## β-Si3N4 [P63/m], Bi on Si's site, net spin 0 μB at charge -1 and 1 μB at charge -2
HISS results
remark: it has rearranged away from the named sites; such values missed their lab check
vertical emission energy for radiative electron capture at charge state -1: 0.07 eV
optical ionization energy (vertical) for electron detrapping from charge -2: 2.27 eV
vertical emission energy for radiative hole capture at charge state -2: 4.35 eV
vertical hole photoionization energy of the defect in charge state -1: 6.55 eV

## monoclinic HfO2 [P21/c], Cu on Hf's site, net spin 1 μB at charge -2 and 0 μB at charge -3
HSE06 results
remark: such energies were too low in their lab check
vertical emission energy for radiative electron capture at charge state -2: 0.25 eV
optical ionization energy (vertical) for electron detrapping from charge -3: 2.46 eV

## Si, vacancy-H pair (V_Si–H_i), total spin moment of 0 μB in the +1 charge state and 1 μB in the 0 charge state
DD-r²SCAN results
remark: such values missed their lab check
vertical emission energy for radiative electron capture at charge state +1: 0.87 eV
optical ionization energy (vertical) for electron detrapping from charge 0: 1.12 eV
vertical hole photoionization energy of the defect in charge state +1: 0.28 eV

## monoclinic ZrO2, interstitial F atom, spin state with total moment 1 μB for defect charge 0 and 0 μB for defect charge -1, metastable form of the defect at charge -1
DD-r²SCAN results
remark: the host also self-traps holes; such values missed their lab check
vertical emission energy for radiative hole capture at charge state -1: 0.54 eV
vertical hole photoionization energy of the defect in charge state 0: 3.99 eV